Calculated properties

According to r2SCAN ΔSCF, a Zn atom (with a share of the trapped electrons; neighbours O at 1.98, 2.01 and 2.08 Å; nearest metal Ga at 2.50 Å; 1.42 Å from the defect) at an O vacancy holding one H (charge -1; as H on metal; the missing O was bonded to 2 Ga and 1 Zn; nearest metals Zn at 1.4 Å, Ga at 1.4 Å, Ga at 2.0 Å, Zn at 3.4 Å and Zn at 3.7 Å) in amorphous InGaZnO4 (cooled at 3 K/ps) (remark: not checked against measurements; a learned potential made the glass; it may ionize in a larger cell; metals trap two of the electrons, and in HSE06 such forms are almost never as stable as charge +1; without the cell's charged background, about 0.2 eV higher per unit of positive charge) has a zinc 2p core-level binding energy minus its mean value in the film without defects of -0.35 eV.